Relaxed structures from a DFT study of the reaction O-H* + SiMe2Cl2 → O-SiMe2Cl* + HCl (first ligand exchange) on α-cristobalite SiO2(101) with 4.9 single silanols per nm²

They can include metastable forms, forms that only their symmetry keeps from distorting, and reference structures, such as a clean host or a free molecule. Many lattices were held, and may come from another functional. Learned potentials proposed many of the starting structures, and made any amorphous part.

A slab (2 C, 1 Cl, 21 H, 64 O and 33 Si atoms), relaxed in r2SCAN+rVV10 with the first 40 atoms held:
121
Lattice="12.8567 0 0 -2.0524 12.6918 0 0 0 27.5" pbc="T T F"
H 7.08 2.814 6
H 3.353 5.987 6
H -0.375 9.16 6
H 8.755 12.333 6
H 1.73 0.184 6.474
H 10.859 3.357 6.474
H 7.132 6.53 6.474
H 3.405 9.703 6.474
O 5.86 1.102 7.332
O 2.133 4.275 7.332
O 11.262 7.448 7.332
O 7.535 10.621 7.332
Si 6.589 2.542 7.355
Si 2.862 5.715 7.355
Si -0.866 8.888 7.355
Si 8.264 12.061 7.355
Si 2.254 0.295 7.843
O 9.267 0.518 7.773
Si 11.383 3.467 7.843
O 5.539 3.691 7.773
Si 7.656 6.64 7.843
O 1.812 6.864 7.773
Si 3.929 9.813 7.843
O 10.941 10.037 7.773
O 0 2.816 7.898
O 9.129 5.989 7.898
O 5.402 9.162 7.898
O 1.675 12.335 7.898
Si 5.232 0.017 8.345
O 2.383 1.84 8.29
Si 1.505 3.19 8.345
O 11.512 5.013 8.29
Si 10.634 6.363 8.345
O 7.785 8.186 8.29
Si 6.907 9.536 8.345
O 4.058 11.358 8.29
O 7.806 2.577 8.414
O 4.078 5.75 8.414
O 0.351 8.923 8.414
O 9.481 12.096 8.414
Si 9.107 1.72 8.852
O 10.409 2.676 8.865
Si 5.379 4.894 8.852
O 6.682 5.849 8.865
Si 1.651 8.065 8.853
O 2.953 9.021 8.867
Si 10.775 11.237 8.852
O -0.773 12.188 8.868
O 5.258 0.633 9.839
O 1.53 3.818 9.831
O 10.666 7.009 9.821
O 6.927 10.181 9.821
O 10.531 10.662 10.34
O 8.916 1.15 10.351
O 5.192 4.331 10.356
O 1.46 7.488 10.352
O 9.211 5.326 11.212
O 5.449 8.523 11.222
Si 4.6 0.405 11.293
O 0.094 2.135 11.251
Si 0.864 3.56 11.274
Si 9.986 6.749 11.255
Si 6.248 9.934 11.257
O 1.724 11.7 11.274
O 3.606 1.638 11.617
O -0.162 4.765 11.604
O 8.953 7.942 11.588
O 5.237 11.144 11.597
Si 9.395 1.358 11.885
Si 5.671 4.553 11.889
Si 1.921 7.697 11.891
Si 11.03 10.835 11.871
O -0.356 10.189 12.02
O 10.865 0.739 12.121
O 7.141 3.939 12.136
O 3.397 7.1 12.149
O 9.519 2.924 12.268
O 5.784 6.119 12.268
O 2.022 9.262 12.281
Si 1.162 10.628 12.349
O -1.68 12.393 12.273
O 5.749 0.4 12.433
Si 12.414 1.092 12.382
O 2.021 3.592 12.407
Si 8.692 4.305 12.367
O 11.142 6.763 12.388
Si 4.942 7.492 12.372
O 7.407 9.934 12.386
Si -0.396 5.894 12.743
Si 8.718 9.057 12.742
O 8.336 0.59 12.83
Si 3.363 2.762 12.759
O 4.619 3.777 12.841
O 0.872 6.897 12.833
O 9.995 10.045 12.833
Si 5.041 12.247 12.774
O -0.226 1.775 13.846
O 8.922 5.015 13.819
O 5.163 8.202 13.828
O 1.308 11.307 13.809
O 8.351 8.32 14.148
O 3.053 2.056 14.195
H 9.825 4.963 14.167
O -0.744 5.181 14.167
H 6.073 8.175 14.164
H 4.955 10.557 14.225
O 4.857 11.517 14.209
H 0.641 1.634 14.251
H -0.368 4.308 14.328
H 8.702 7.432 14.287
H 3.622 1.32 14.442
H 1.083 8.423 15.071
H 2.741 9.004 15.286
Si 1.146 10.866 15.386
C 1.708 9.125 15.629
Cl -0.875 10.984 15.806
H 3.068 12.214 16.078
H 3.597 0.393 16.407
C 2.035 12.107 16.424
H 1.664 8.848 16.684
H 2.057 11.783 17.468

A slab (2 C, 1 Cl, 21 H, 64 O and 33 Si atoms), relaxed in r2SCAN+rVV10 with the first 40 atoms held:
121
Lattice="12.8567 0 0 -2.0524 12.6918 0 0 0 27.5" pbc="T T F"
H 7.08 2.814 6
H 3.353 5.987 6
H -0.375 9.16 6
H 8.755 12.333 6
H 1.73 0.184 6.474
H 10.859 3.357 6.474
H 7.132 6.53 6.474
H 3.405 9.703 6.474
O 5.86 1.102 7.332
O 2.133 4.275 7.332
O 11.262 7.448 7.332
O 7.535 10.621 7.332
Si 6.589 2.542 7.355
Si 2.862 5.715 7.355
Si -0.866 8.888 7.355
Si 8.264 12.061 7.355
Si 2.254 0.295 7.843
O 9.267 0.518 7.773
Si 11.383 3.467 7.843
O 5.539 3.691 7.773
Si 7.656 6.64 7.843
O 1.812 6.864 7.773
Si 3.929 9.813 7.843
O 10.941 10.037 7.773
O 0 2.816 7.898
O 9.129 5.989 7.898
O 5.402 9.162 7.898
O 1.675 12.335 7.898
Si 5.232 0.017 8.345
O 2.383 1.84 8.29
Si 1.505 3.19 8.345
O 11.512 5.013 8.29
Si 10.634 6.363 8.345
O 7.785 8.186 8.29
Si 6.907 9.536 8.345
O 4.058 11.358 8.29
O 7.806 2.577 8.414
O 4.078 5.75 8.414
O 0.351 8.923 8.414
O 9.481 12.096 8.414
Si 10.775 11.238 8.847
Si 9.109 1.721 8.852
O 10.409 2.678 8.864
Si 5.379 4.892 8.852
O 6.681 5.848 8.865
Si 1.65 8.064 8.853
O 2.952 9.022 8.867
O -0.772 12.186 8.869
O 5.256 0.626 9.843
O 1.535 3.831 9.824
O 10.679 7.015 9.817
O 6.907 10.174 9.829
O 5.192 4.305 10.346
O 1.452 7.481 10.348
O 10.517 10.661 10.332
O 8.945 1.152 10.354
O 0.146 2.114 11.238
O 9.219 5.332 11.193
Si 10.001 6.749 11.25
Si 4.622 0.392 11.306
Si 0.883 3.556 11.268
O 5.469 8.527 11.273
Si 6.265 9.938 11.291
O 1.754 11.681 11.303
O 3.612 1.612 11.637
O -0.164 4.735 11.616
O 8.975 7.944 11.59
O 5.267 11.152 11.662
Si 11.048 10.823 11.848
Si 9.436 1.375 11.883
Si 5.692 4.529 11.873
Si 1.938 7.666 11.883
O -0.341 10.164 11.965
O 10.905 0.752 12.133
O 7.165 3.913 12.106
O 3.411 7.056 12.105
O 5.808 6.096 12.231
O 9.565 2.944 12.253
Si 8.707 4.306 12.347
O 2.034 9.229 12.287
Si 1.169 10.59 12.34
O -1.647 12.376 12.269
O 5.772 0.396 12.439
Si 12.461 1.085 12.376
O 2.048 3.603 12.391
O 11.158 6.753 12.382
Si 4.949 7.458 12.384
O 7.451 9.935 12.391
Si -0.388 5.877 12.745
O 8.376 0.627 12.834
Si 3.378 2.76 12.756
O 4.651 3.75 12.839
O 0.891 6.867 12.829
Si 8.752 9.052 12.752
O 10.034 10.043 12.84
Si 5.084 12.283 12.818
O -0.146 1.763 13.84
O 8.918 5.028 13.797
O 1.251 11.232 13.829
O 5.103 8.081 13.871
H 0.776 1.768 14.139
O 3.012 2.086 14.197
H 9.816 4.973 14.158
O -0.747 5.183 14.175
H 8.68 7.381 14.237
H 5.997 8.233 14.204
O 8.444 8.316 14.168
O 5.007 11.67 14.305
H -0.364 4.318 14.358
H 3.582 1.377 14.511
H 4.395 10.955 14.519
H -0.09 8.558 14.682
H -1.278 9.818 15.055
Si 1.028 10.636 15.346
C -0.324 9.381 15.365
Cl 2.788 9.669 15.861
H -0.06 12.68 16.162
H -0.447 8.959 16.366
H 3.736 0.01 16.52
C 0.79 12.07 16.483
H 0.593 11.729 17.502

A slab (2 C, 1 Cl, 21 H, 64 O and 33 Si atoms), relaxed in r2SCAN+rVV10 with the first 40 atoms held:
121
Lattice="12.8567 0 0 -2.0524 12.6918 0 0 0 27.5" pbc="T T F"
H 7.08 2.814 6
H 3.353 5.987 6
H -0.375 9.16 6
H 8.755 12.333 6
H 1.73 0.184 6.474
H 10.859 3.357 6.474
H 7.132 6.53 6.474
H 3.405 9.703 6.474
O 5.86 1.102 7.332
O 2.133 4.275 7.332
O 11.262 7.448 7.332
O 7.535 10.621 7.332
Si 6.589 2.542 7.355
Si 2.862 5.715 7.355
Si -0.866 8.888 7.355
Si 8.264 12.061 7.355
Si 2.254 0.294 7.843
O 9.266 0.518 7.774
Si 11.383 3.467 7.843
O 5.539 3.691 7.774
Si 7.656 6.64 7.843
O 1.812 6.864 7.774
Si 3.929 9.813 7.843
O 10.942 10.037 7.774
O 0 2.816 7.898
O 9.129 5.989 7.898
O 5.402 9.162 7.898
O 1.675 12.335 7.898
Si 5.232 0.017 8.345
O 2.383 1.84 8.29
Si 1.505 3.19 8.345
O 11.512 5.013 8.29
Si 10.634 6.363 8.345
O 7.785 8.186 8.29
Si 6.907 9.536 8.345
O 4.058 11.358 8.29
O 7.806 2.577 8.414
O 4.078 5.75 8.414
O 0.351 8.923 8.414
O 9.48 12.096 8.414
Si 10.775 11.238 8.847
Si 9.109 1.72 8.853
O 10.41 2.678 8.864
Si 5.378 4.892 8.853
O 6.68 5.849 8.866
Si 1.649 8.065 8.851
O 2.954 9.019 8.869
O -0.772 12.187 8.87
O 5.253 0.644 9.837
O 1.536 3.835 9.822
O 10.68 7.016 9.817
O 6.921 10.157 9.836
O 5.19 4.307 10.348
O 1.436 7.481 10.343
O 10.522 10.658 10.332
O 8.95 1.151 10.356
O 0.148 2.12 11.241
O 9.225 5.334 11.197
Si 4.627 0.397 11.303
Si 0.89 3.559 11.268
Si 10.009 6.749 11.253
O 5.494 8.527 11.325
Si 6.297 9.933 11.307
O 1.797 11.665 11.276
O -0.154 4.741 11.62
O 8.986 7.944 11.603
O 3.599 1.592 11.665
O 5.313 11.161 11.656
Si 11.072 10.824 11.842
Si 9.449 1.375 11.883
Si 5.694 4.521 11.875
Si 1.942 7.657 11.87
O -0.312 10.168 11.939
O 10.916 0.749 12.135
O 7.171 3.907 12.097
O 3.411 7.027 12.056
O 5.806 6.085 12.249
O 9.576 2.945 12.252
Si 8.711 4.304 12.345
O 2.058 9.218 12.28
Si 1.201 10.583 12.315
O -1.628 12.378 12.255
O 5.794 0.422 12.422
Si 12.473 1.082 12.376
O 2.058 3.605 12.384
O 11.168 6.751 12.383
Si 4.935 7.44 12.395
O 7.483 9.939 12.408
Si -0.377 5.881 12.749
O 8.389 0.63 12.841
Si 3.377 2.754 12.775
O 4.664 3.73 12.842
O 0.902 6.87 12.834
Si 8.788 9.055 12.768
O 10.072 10.042 12.844
Si 5.091 12.289 12.796
O -0.133 1.746 13.845
O 8.911 5.018 13.8
O 1.271 11.247 13.785
O 4.996 8.024 13.904
H 0.791 1.762 14.14
O 2.985 2.127 14.224
H 9.807 4.968 14.164
O -0.732 5.191 14.183
H 8.66 7.379 14.239
O 8.51 8.331 14.194
H 5.829 8.385 14.227
O 4.926 11.539 14.218
H -0.323 4.341 14.379
H 3.596 1.536 14.684
H 4.401 11.964 14.907
H 3.174 9.364 15.281
H 1.616 8.543 15.415
Si 1.311 10.96 15.386
H -1.035 10.345 15.671
C 2.199 9.398 15.776
H -0.823 12.095 15.809
C -0.387 11.129 16.08
Cl 2.45 12.559 16.158
H 2.345 9.277 16.852
H -0.394 11.043 17.169

A slab (2 C, 1 Cl, 21 H, 64 O and 33 Si atoms), relaxed in r2SCAN+rVV10 with the first 40 atoms held:
121
Lattice="12.8567 0 0 -2.0524 12.6918 0 0 0 27.5" pbc="T T F"
H 7.08 2.814 6
H 3.353 5.987 6
H -0.375 9.16 6
H 8.755 12.333 6
H 1.73 0.184 6.474
H 10.859 3.357 6.474
H 7.132 6.53 6.474
H 3.405 9.703 6.474
O 5.86 1.102 7.332
O 2.133 4.275 7.332
O 11.262 7.448 7.332
O 7.535 10.621 7.332
Si 6.589 2.542 7.355
Si 2.862 5.715 7.355
Si -0.866 8.888 7.355
Si 8.264 12.061 7.355
Si 2.254 0.294 7.843
O 9.266 0.518 7.774
Si 11.383 3.467 7.843
O 5.539 3.691 7.774
Si 7.656 6.64 7.843
O 1.812 6.864 7.774
Si 3.929 9.813 7.843
O 10.942 10.037 7.774
O 0 2.816 7.898
O 9.129 5.989 7.898
O 5.402 9.162 7.898
O 1.675 12.335 7.898
Si 5.232 0.017 8.345
O 2.383 1.84 8.29
Si 1.505 3.19 8.345
O 11.512 5.013 8.29
Si 10.634 6.363 8.345
O 7.785 8.186 8.29
Si 6.907 9.536 8.345
O 4.058 11.358 8.29
O 7.806 2.577 8.414
O 4.078 5.75 8.414
O 0.351 8.923 8.414
O 9.48 12.096 8.414
Si 10.777 11.239 8.845
Si 9.108 1.719 8.854
O 10.409 2.676 8.866
Si 5.377 4.893 8.856
O 6.681 5.848 8.866
Si 1.647 8.065 8.851
O 2.954 9.017 8.869
O -0.771 12.189 8.868
O 5.25 0.625 9.842
O 1.552 3.842 9.818
O 10.655 7.009 9.824
O 6.948 10.158 9.833
O 1.409 7.496 10.344
O 10.546 10.657 10.331
O 8.944 1.14 10.355
O 5.184 4.334 10.361
O 0.163 2.111 11.203
O 9.248 5.323 11.25
Si 4.65 0.377 11.317
Si 0.904 3.55 11.26
Si 10.021 6.746 11.282
O 5.498 8.502 11.273
Si 6.317 9.901 11.29
O 1.848 11.633 11.344
O -0.148 4.719 11.618
O 5.307 11.117 11.634
O 3.621 1.568 11.674
O 9.001 7.939 11.655
Si 11.096 10.833 11.839
Si 9.466 1.353 11.876
Si 5.693 4.516 11.89
Si 1.942 7.635 11.865
O 3.42 7.004 11.976
O -0.298 10.158 11.967
O 10.94 0.737 12.101
O 7.169 3.894 12.076
O -1.589 12.39 12.241
Si 12.494 1.083 12.348
O 9.565 2.915 12.261
O 5.798 6.073 12.317
O 2.067 9.185 12.326
O 5.845 0.418 12.407
O 2.066 3.575 12.383
Si 8.705 4.28 12.372
O 11.207 6.751 12.381
Si 4.931 7.433 12.358
O 7.475 9.901 12.414
Si 1.214 10.559 12.371
O 8.44 0.562 12.847
Si 3.386 2.73 12.782
O 4.666 3.713 12.849
Si -0.361 5.855 12.756
O 0.933 6.826 12.838
Si 8.817 9.074 12.803
O 10.076 10.088 12.841
Si 5.12 12.258 12.762
O -0.13 1.769 13.81
O 8.839 4.94 13.849
O 1.3 11.251 13.845
O 5.072 8.051 13.856
H 4.868 8.987 13.967
H 0.783 1.751 14.138
O 3.006 2.086 14.226
H 9.733 5.072 14.191
O -0.711 5.153 14.181
O 4.923 11.497 14.177
H -0.402 4.249 14.312
O 8.708 8.439 14.285
H 8.111 7.693 14.403
H 0.729 10.903 14.534
H 3.633 1.471 14.629
Si 4.684 11.747 15.776
H 2.839 10.142 15.861
Cl 5.557 0.76 15.987
H 8.823 0.277 16.168
H 4.356 9.389 16.378
C 3.753 10.3 16.44
H 6.966 11.237 16.479
C 6.292 12.09 16.608
H 3.48 10.452 17.487
H 6.161 12.27 17.677
